Simulation summary

Compound	observed	Method	Calculated minimum direct band gap [eV]
anatase titanium dioxide	smallest direct gap = 3.5 eV (anatase)	r²SCAN+rVV10	2.826